First-principles data

Y4AgAl3 in I4/mmm by LDA (VWN) → electronic DOS in a window of about ±0.2 eV centered on the Fermi energy 0.636 states/eV per atom
W2Co in Cmmm by DFT-PBEsol → electronic DOS in a window of about ±0.2 eV centered on the Fermi energy 0.933 states/eV per atom
Ca2Pd2Si in Immm by WC (remark: doubtful) → electronic DOS in a window of about ±0.2 eV centered on the Fermi energy 0.500 states/eV per atom
TaSi4GeC4 in Cm by DFT-r2SCAN → electronic DOS in a window of about ±0.2 eV centered on the Fermi energy 0.268 states/eV per atom